β-SiC: theory against experiment

Density. Measurements give 3.21 g/cm³ (β (3C), 293 K). Calculations give 3.22 g/cm³ with DFT-r2SCAN, 3.238 g/cm³ with PBE+D3(BJ), 3.258 g/cm³ with DFT (LDA), 3.23 g/cm³ with r2SCAN+rVV10, 3.27 g/cm³ with HSEsol, 3.139 g/cm³ with rVV10, 3.24 g/cm³ with r2SCANh, 3.215 g/cm³ with DFT-PBEsol, 3.186 g/cm³ with rev-vdW-DF2, 3.24 g/cm³ with DFT-HSE06 and 3.17 g/cm³ with DFT-PBE.

Lattice constant a. Measurements give 4.36 Å (3C, 300 K). Calculations give 4.335 Å with DFT (LDA), 4.372 Å with BEEF-vdW, 4.357 Å with revTPSS, 4.359 Å with DFT-PBEsol, 4.355 Å with DFT-r2SCAN, 4.374 Å with optB86b-vdW, 4.352 Å with SCAN, 4.337 Å with r2SCAN0, 4.381 Å with optB88-vdW, 4.349 Å with DFT-HSE06, 4.348 Å with PBE0, 4.369 Å with vdW-DF3-opt2, 4.333 Å with revPBE+D3 and 4.38 Å with DFT-PBE.

Band gap. In the lab it is 2.36 eV (3C, 298 K) and 2.3 eV (β (cubic, 3C)). Calculations give 1.73 eV with DFT-r2SCAN, 1.32 eV with DFT (LDA), 2.23 eV with GW (G₀W₀@PBEsol), 2.51 eV with GW (G₀W₀@HSE06), 2.27 eV with GW (G₀W₀@LDA), 2.94 eV with PBEsol0, 1.39 eV with revPBE, 1.28 eV with WC, 3.01 eV with PBE0, 1.39 eV with PW91+SOC, 2.35 eV with mBJ, 2.22 eV with GW (G₀W₀@PBE), 2.25 eV with DFT-HSE06 and 2.33 eV with DD-PBE0.